Computed values

According to transition-state theory on r²SCAN+rVV10 (no better than guessing on published processes), the initial uptake of tricarbonyl(cycloheptatriene)molybdenum after the inhibitor 3-hexyne (100 Pa; a full layer wherever it stays) on bare Mo(110) versus amorphous SiO2 with 4.1 OH per nm² (precursor at 10 Pa) (remark: this method missed its lab check on sticking probabilities; first steps on ideal surfaces, not a film's selectivity; one patch of a glass that a learned potential made; the limits are for a further step that takes 1 s or no time; the slab has a lower form; this approach missed its lab check on selectivity; uptake on Mo(110) is rough; uptake on SiO2 may be too low) has a lower limit of log10 of the uptake rate on Mo(110) over that on SiO2 (250 °C) of -16.3, a lower limit of log10 of the uptake rate on Mo(110) over that on SiO2 (350 °C) of -14.1, a upper limit of log10 of the uptake rate on Mo(110) over that on SiO2 (250 °C) of -13.6 and a upper limit of log10 of the uptake rate on Mo(110) over that on SiO2 (350 °C) of -9.8.